First-principles data

crystal, space group, system, functional, result
monoclinic Ag2 Co2 Rh3, #8, -, DFT (PBEsol), mass per unit volume 11.17 g cm⁻³; average nearest-neighbor distance 2.524 Å; unit-cell edge length a 9.190 Å; cell parameter along the b axis 2.688 Å; lattice parameter c 7.734 Å; conventional unit cell angle β 91.97 °
trigonal Au1 Cu1 In1 Sn2, #156, -, DFT (PBEsol), mass per unit volume 9.270 g cm⁻³; average nearest-neighbor distance 2.700 Å; unit-cell edge length a 3.955 Å; lattice parameter c 8.103 Å; ⟨d⟩ from the In site to its 11 NNs 3.374 Å
orthorhombic Co1 W5, #65, -, r2SCAN meta-GGA, mass per unit volume 17.77 g cm⁻³; average nearest-neighbor distance 2.680 Å; unit-cell edge length a 4.389 Å; cell parameter along the b axis 13.15 Å; lattice parameter c 3.167 Å; ⟨d⟩ from the W site to its 14 NNs 2.887 Å
WSiO4, Pmmm, Pmm2 order with 50% unlike pairs, r2SCAN meta-GGA, mass per unit volume 7.896 g cm⁻³; average nearest-neighbor distance 1.825 Å; unit-cell edge length a 5.744 Å; cell parameter along the b axis 6.273 Å; lattice parameter c 6.441 Å
ScAl6GaP8, P3m1, -, r2SCAN meta-GGA, mass per unit volume 2.578 g cm⁻³; average nearest-neighbor distance 2.382 Å; unit-cell edge length a 3.886 Å; lattice parameter c 25.83 Å; ⟨d⟩ from the P site to its 4 NNs 2.395 Å
tetragonal La3 Ni2, #139, -, DFT (PBEsol), mass per unit volume 7.334 g cm⁻³; average nearest-neighbor distance 2.966 Å; unit-cell edge length a 3.505 Å; lattice parameter c 19.69 Å; ⟨d⟩ from the Ni site to its 8 NNs 2.997 Å
Mn2Co4GeSb, P4/mmm, -, DFT (PBEsol), mass per unit volume 9.215 g cm⁻³; average nearest-neighbor distance 2.490 Å; unit-cell edge length a 4.088 Å; lattice parameter c 5.823 Å; ⟨d⟩ from the Sb site to its 8 NNs 2.550 Å
cubic Co4 Na1 O8 Y1, #216, -1% biaxial strain in the (001) plane, r2SCAN meta-GGA, mass per unit volume 5.418 g cm⁻³; average nearest-neighbor distance 1.949 Å; shortest bond length from Y to its first coordination sphere 2.098 Å; distance from Y to its farthest first-shell neighbor 2.098 Å; εzz (z normal to the (001) plane) 1.592 %